Sc$_{2}$S$_{3}$(001) grown on Sb$_{2}$S$_{3}$(101) by r2SCAN+rVV10 with HSE06 band edges → VBO (Sc$_{2}$S$_{3}$ relative to Sb$_{2}$S$_{3}$) -0.121 eV, CBO (Sc$_{2}$S$_{3}$ relative to Sb$_{2}$S$_{3}$) 0.0256 eV
P63/mmc WSe2(0001) on I4/mmm KAgO(101) by r2SCAN+rVV10 with HSE06 band edges → VBO (WSe$_{2}$ relative to KAgO) -0.267 eV, CBO (WSe$_{2}$ relative to KAgO) -1.81 eV
P63/mmc MoS2(0001) on P42/mnm GeO2(110) by r2SCAN+rVV10 with HSE06 band edges → VBO (MoS$_{2}$ relative to GeO$_{2}$) 3.45 eV, CBO (MoS$_{2}$ relative to GeO$_{2}$) 1.14 eV
AlN(10$\bar{1}$0) grown on hexagonal GaN(10$\bar{1}$0) by r2SCAN+rVV10 with HSE06 band edges → VBO (AlN relative to GaN) -0.850 eV, CBO (AlN relative to GaN) 1.59 eV [observed: the interface of AlN with GaN (zincblende): conduction band offset = 1.4 eV (in size, at Gamma point); the interface of GaN with AlN: valence band offset = 0.8 eV (GaN's edge is the higher, ECR MBE film, in situ XPS)]
Ta$_{2}$O$_{5}$(100) grown on CaMgC$_{2}$O$_{6}$(10$\bar{1}$1) by r2SCAN+rVV10 with HSE06 band edges → VBO (Ta$_{2}$O$_{5}$ relative to CaMgC$_{2}$O$_{6}$) -0.0946 eV, CBO (Ta$_{2}$O$_{5}$ relative to CaMgC$_{2}$O$_{6}$) -2.61 eV
P63/mmc YCuO2(10-10) on R-3m NaErS2(0001) by r2SCAN+rVV10 with HSE06 band edges (remark: 4f levels left out) → VBO (YCuO$_{2}$ relative to NaErS$_{2}$) -1.41 eV, CBO (YCuO$_{2}$ relative to NaErS$_{2}$) -0.617 eV
Pnma BiCuS2(001) on I4/mmm SnF4(001) by r2SCAN+rVV10 with HSE06 band edges → VBO (BiCuS$_{2}$ relative to SnF$_{4}$) 4.86 eV, CBO (BiCuS$_{2}$ relative to SnF$_{4}$) 0.517 eV
F-43m SiGe(110) on Pm-3m SrTiO3(110), fit 2 by r2SCAN+rVV10 with HSE06 band edges → VBO (SiGe relative to SrTiO$_{3}$) 3.26 eV, CBO (SiGe relative to SrTiO$_{3}$) 0.936 eV
ZrSe$_{2}$(0001) grown on AlGaAs$_{2}$(112) [zincblende (110)] by r2SCAN+rVV10 with HSE06 band edges → VBO (ZrSe$_{2}$ relative to AlGaAs$_{2}$) -0.318 eV, CBO (ZrSe$_{2}$ relative to AlGaAs$_{2}$) -1.22 eV
SrCN$_{2}$(01$\bar{1}$2) grown on Si(100), fit 4 by r2SCAN+rVV10 with HSE06 band edges → VBO (SrCN$_{2}$ relative to Si) -2.63 eV, CBO (SrCN$_{2}$ relative to Si) 0.659 eV
Sb$_{2}$Te$_{3}$(0001) grown on SrF$_{2}$(111) by r2SCAN+rVV10 with HSE06 band edges → VBO (Sb$_{2}$Te$_{3}$ relative to SrF$_{2}$) 4.70 eV, CBO (Sb$_{2}$Te$_{3}$ relative to SrF$_{2}$) -4.16 eV
BaMgF$_{4}$(010) grown on BaZrO$_{3}$(100), fit 2 by r2SCAN+rVV10 with HSE06 band edges → VBO (BaMgF$_{4}$ relative to BaZrO$_{3}$) -3.43 eV, CBO (BaMgF$_{4}$ relative to BaZrO$_{3}$) 1.35 eV
Fd-3m La2Sn2O7(100) on F-43m GaP(100) by r2SCAN+rVV10 with HSE06 band edges → VBO (La$_{2}$Sn$_{2}$O$_{7}$ relative to GaP) -2.91 eV, CBO (La$_{2}$Sn$_{2}$O$_{7}$ relative to GaP) -0.685 eV
SrO$_{2}$(001) grown on Bi$_{2}$TeO$_{6}$(010) by r2SCAN+rVV10 with HSE06 band edges → VBO (SrO$_{2}$ relative to Bi$_{2}$TeO$_{6}$) 0.957 eV, CBO (SrO$_{2}$ relative to Bi$_{2}$TeO$_{6}$) 2.70 eV
Te$_{2}$O$_{5}$(100) grown on rhombohedral Al$_{2}$O$_{3}$(01$\bar{1}$2), fit 4 by r2SCAN+rVV10 with HSE06 band edges → VBO (Te$_{2}$O$_{5}$ relative to Al$_{2}$O$_{3}$) 0.488 eV, CBO (Te$_{2}$O$_{5}$ relative to Al$_{2}$O$_{3}$) -4.37 eV
BaZrO$_{3}$(110) grown on CuAlS$_{2}$(110) by r2SCAN+rVV10 with HSE06 band edges → VBO (BaZrO$_{3}$ relative to CuAlS$_{2}$) -2.27 eV, CBO (BaZrO$_{3}$ relative to CuAlS$_{2}$) -0.723 eV
trigonal La$_{2}$O$_{3}$(0001) grown on MoSe$_{2}$(0001) by r2SCAN+rVV10 with HSE06 band edges → VBO (La$_{2}$O$_{3}$ relative to MoSe$_{2}$) -1.32 eV, CBO (La$_{2}$O$_{3}$ relative to MoSe$_{2}$) 2.55 eV
BeSiN$_{2}$(100) grown on TiO$_{2}$(101) (P4$_{2}$/mnm), fit 3 by r2SCAN+rVV10 with HSE06 band edges → VBO (BeSiN$_{2}$ relative to TiO$_{2}$) 0.418 eV, CBO (BeSiN$_{2}$ relative to TiO$_{2}$) 3.55 eV
CsF(100) grown on BaSnO$_{3}$(100), fit 2 by r2SCAN+rVV10 with HSE06 band edges → VBO (CsF relative to BaSnO$_{3}$) -1.97 eV, CBO (CsF relative to BaSnO$_{3}$) 2.80 eV
RbAu(110) grown on CuGaS$_{2}$(101) by r2SCAN+rVV10 with HSE06 band edges → VBO (RbAu relative to CuGaS$_{2}$) 0.230 eV, CBO (RbAu relative to CuGaS$_{2}$) -1.77 eV
Ag$_{2}$GeO$_{3}$(001) grown on Ca$_{4}$Sb$_{2}$O(001) by r2SCAN+rVV10 with HSE06 band edges → VBO (Ag$_{2}$GeO$_{3}$ relative to Ca$_{4}$Sb$_{2}$O) -1.32 eV, CBO (Ag$_{2}$GeO$_{3}$ relative to Ca$_{4}$Sb$_{2}$O) -1.45 eV
R3m MoS2(0001) on I-42d CuGaSe2(101) by r2SCAN+rVV10 with HSE06 band edges → VBO (MoS$_{2}$ relative to CuGaSe$_{2}$) -0.457 eV, CBO (MoS$_{2}$ relative to CuGaSe$_{2}$) -0.410 eV
AlN(10$\bar{1}$0) grown on Ca$_{3}$BN$_{3}$(110), fit 2 by r2SCAN+rVV10 with HSE06 band edges → VBO (AlN relative to Ca$_{3}$BN$_{3}$) -2.27 eV, CBO (AlN relative to Ca$_{3}$BN$_{3}$) 2.09 eV
NdAlO$_{3}$(10$\bar{1}$4) grown on CdZnTe$_{2}$(100) [zincblende (110)] by r2SCAN+rVV10 with HSE06 band edges (remark: 4f levels left out) → VBO (NdAlO$_{3}$ relative to CdZnTe$_{2}$) -3.00 eV, CBO (NdAlO$_{3}$ relative to CdZnTe$_{2}$) 1.15 eV
Immm K2PtS2(011) on P63mc AlN(10-10) by r2SCAN+rVV10 with HSE06 band edges → VBO (K$_{2}$PtS$_{2}$ relative to AlN) 1.06 eV, CBO (K$_{2}$PtS$_{2}$ relative to AlN) -2.17 eV
Ca$_{3}$VN$_{3}$(100) grown on tetragonal HfO$_{2}$(100), fit 2 by r2SCAN+rVV10 with HSE06 band edges → VBO (Ca$_{3}$VN$_{3}$ relative to HfO$_{2}$) 3.21 eV, CBO (Ca$_{3}$VN$_{3}$ relative to HfO$_{2}$) -1.19 eV
trigonal GeO$_{2}$(10$\bar{1}$1) grown on Ba$_{4}$Sb$_{2}$O(001) by r2SCAN+rVV10 with HSE06 band edges → VBO (GeO$_{2}$ relative to Ba$_{4}$Sb$_{2}$O) -4.04 eV, CBO (GeO$_{2}$ relative to Ba$_{4}$Sb$_{2}$O) 0.440 eV
Fm-3m CaF2(110) on Pnma GdAlO3(001) by r2SCAN+rVV10 with HSE06 band edges (remark: 4f levels left out) → VBO (CaF$_{2}$ relative to GdAlO$_{3}$) -2.90 eV, CBO (CaF$_{2}$ relative to GdAlO$_{3}$) -0.241 eV
P63/m Si3N4(11-20) on I-42d ZnGeAs2(101) by r2SCAN+rVV10 with HSE06 band edges → VBO (Si$_{3}$N$_{4}$ relative to ZnGeAs$_{2}$) -2.32 eV, CBO (Si$_{3}$N$_{4}$ relative to ZnGeAs$_{2}$) 2.45 eV
cubic GaN(110) grown on MgSe$_{2}$(100), fit 3 by r2SCAN+rVV10 with HSE06 band edges → VBO (GaN relative to MgSe$_{2}$) -1.14 eV, CBO (GaN relative to MgSe$_{2}$) -0.804 eV
SiSe$_{2}$(100) grown on FeF$_{2}$(101) by r2SCAN+rVV10 with HSE06 band edges → VBO (SiSe$_{2}$ relative to FeF$_{2}$) -0.822 eV, CBO (SiSe$_{2}$ relative to FeF$_{2}$) -1.88 eV
Ba$_{3}$V$_{2}$O$_{8}$(0001) grown on RbDyO$_{2}$(0001) by r2SCAN+rVV10 with HSE06 band edges (remark: 4f levels left out) → VBO (Ba$_{3}$V$_{2}$O$_{8}$ relative to RbDyO$_{2}$) -2.41 eV, CBO (Ba$_{3}$V$_{2}$O$_{8}$ relative to RbDyO$_{2}$) -2.10 eV